First-principles data

At the r2SCAN meta-GGA level, As_Sb in Y2SbTe (P4/mmm, no. 123) (1 in 8) shows a lattice constant a of 4.357 Å, a unit-cell edge length c of 6.157 Å, an average distance from the dopant site to its 6 nearest neighbors of 2.955 Å and a relative change in mean atomic volume of -1.104 %.
According to r2SCAN meta-GGA, Mg2Cd3HgTe6 (P-4m2, no. 115) has a lattice constant a of 4.629 Å and a unit-cell edge length c of 19.49 Å.
At the r2SCAN meta-GGA level, ScAl5N6 (P-4m2, no. 115) shows a lattice constant a of 3.143 Å and a unit-cell edge length c of 13.41 Å.
At the r2SCAN+D3(BJ) level, ZrSnPt3Se10 (P3m1, no. 156) shows a lattice constant a of 3.754 Å and a unit-cell edge length c of 28.08 Å.
At the DFT (PBEsol) level, SnS (P4/nmm, no. 129) shows a lattice constant a of 4.060 Å, a unit-cell edge length c of 5.745 Å, a crystallographic density Dx of 5.289 g/cm3, a mean distance to the closest neighbouring atom of 2.813 Å and a minimum distance between any two atoms of 2.813 Å. Experiment gives SnS (herzenbergite, Pnma) a density of 5.22 g/cm³.
At the r2SCAN meta-GGA level, In_Be in ordered BeZnS0.5Te1.5 (P-4m2, no. 115) (1 in 8) shows a lattice constant a of 4.102 Å, a unit-cell edge length c of 11.47 Å, an average distance from the dopant site to its 4 nearest neighbors of 2.754 Å and a relative change in mean atomic volume of 3.753 %.
According to r2SCAN meta-GGA, TaNb6C3N4 (Cm, no. 8) has a lattice constant a of 7.712 Å, a b-axis length of 2.997 Å and a unit-cell edge length c of 13.49 Å.
At the r2SCAN meta-GGA level, Nb2WCrC2 (P4mm, no. 99) shows a lattice constant a of 3.158 Å and a unit-cell edge length c of 7.392 Å.
According to r2SCAN meta-GGA, Zn substituting for Cu in delafossite ScCuO2 (R-3m) (1 in 7) has a lattice constant a of 3.206 Å, a unit-cell edge length c of 17.22 Å, an average distance from the dopant site to its 2 nearest neighbors of 1.965 Å and a relative change in mean atomic volume of 0.446 %.
At the DFT (PBEsol) level, Sn_V in Zr2VFe3 (P6_3/mmc, no. 194) (1 in 6) shows a lattice constant a of 5.018 Å, a unit-cell edge length c of 7.881 Å, an average distance from the dopant site to its 6 nearest neighbors of 2.588 Å and a relative change in mean atomic volume of 1.779 %.
According to DFT (PBEsol), Si_As (5-fold site) in La2Pd4As3Te (C222, no. 21) (1 in 9) has a lattice constant a of 6.368 Å, a b-axis length of 6.357 Å, a unit-cell edge length c of 9.900 Å, an average distance from the dopant site to its 5 nearest neighbors of 2.397 Å and a relative change in mean atomic volume of -0.317 %.
According to r2SCAN meta-GGA, Sr_La in La3Fe5O12 garnet (1 in 12) has a lattice constant a of 12.78 Å, an average distance from the dopant site to its 8 nearest neighbors of 2.579 Å and a relative change in mean atomic volume of -0.229 %.
According to r2SCAN meta-GGA, Zn_Ga (site 1 of 2) in Sr3GaSb3 (P2_1/c, no. 14) (1 in 8) has a lattice constant a of 11.79 Å, a b-axis length of 14.57 Å, a unit-cell edge length c of 13.54 Å, an average distance from the dopant site to its 4 nearest neighbors of 2.761 Å and a relative change in mean atomic volume of -0.243 %.
According to r2SCAN meta-GGA, Cu_Ni (4-fold site) in La2RuNi3Si4 (P-4m2, no. 115) (16.7% Cu) has a lattice constant a of 4.082 Å, a unit-cell edge length c of 9.888 Å, an average distance from the dopant site to its 4 nearest neighbors of 2.449 Å and a relative change in mean atomic volume of 0.561 %.
At the r2SCAN meta-GGA level, AgAl6 (R-3m) shows a lattice constant a of 2.854 Å, a unit-cell edge length c of 47.93 Å, a crystallographic density Dx of 3.975 g/cm3, a mean distance to the closest neighbouring atom of 2.813 Å and a minimum distance between any two atoms of 2.812 Å.
According to r2SCAN meta-GGA, Sb_As (site 1 of 3) in AgGe2As3 (Cc, no. 9) (1 in 18) has a lattice constant a of 7.048 Å, a b-axis length of 12.39 Å, a unit-cell edge length c of 6.999 Å, an average distance from the dopant site to its 4 nearest neighbors of 2.651 Å and a relative change in mean atomic volume of 1.336 %.
At the DFT (PBEsol) level, ordered Rb0.5Na0.5HgBr3 (R-3, no. 148) shows a lattice constant a of 7.116 Å and a unit-cell edge length c of 24.85 Å.
At the r2SCAN meta-GGA level, Ir_Be in BeTe (F-43m, no. 216) (1 in 27) shows a lattice constant a of 5.675 Å.
At the r2SCAN meta-GGA level, AlB3P3As (Pm, no. 6) shows a lattice constant a of 5.680 Å, a b-axis length of 3.383 Å and a unit-cell edge length c of 5.962 Å.
According to DFT (PBEsol), Mg_Bi in Bi2OS2 (Ibam, no. 72) (1 in 12) has a lattice constant a of 6.775 Å, a b-axis length of 10.79 Å, a unit-cell edge length c of 5.649 Å, an average distance from the dopant site to its 2 nearest neighbors of 2.048 Å and a relative change in mean atomic volume of -2.760 %.
According to r2SCAN meta-GGA, Cl substituting for Se (site 1 of 2) in Sc8As3PSe4 (R-3m) (1 in 8) has a lattice constant a of 7.694 Å, a unit-cell edge length c of 19.04 Å, an average distance from the dopant site to its 6 nearest neighbors of 2.936 Å and a relative change in mean atomic volume of 0.209 %.
According to HSE06 hybrid DFT, Br_Cl in NaO2Cl (C2/c, no. 15) (1 in 6) has a lattice constant a of 6.585 Å, a b-axis length of 6.597 Å, a unit-cell edge length c of 6.496 Å, an average distance from the dopant site to its 2 nearest neighbors of 1.714 Å and a relative change in mean atomic volume of 0.919 %.
At the r2SCAN meta-GGA level, CrPd14Ag (P4/mmm, no. 123) shows a lattice constant a of 5.554 Å and a unit-cell edge length c of 7.787 Å.
According to r2SCAN meta-GGA, Re_Mo (next to 2 Mo, 8 Pt and 2 W) in ordered W0.5Mo0.5Pt (Pm, no. 6) (1 in 8) has a lattice constant a of 5.599 Å, a b-axis length of 4.473 Å, a unit-cell edge length c of 5.599 Å, an average distance from the dopant site to its 12 nearest neighbors of 2.776 Å and a relative change in mean atomic volume of -0.169 %.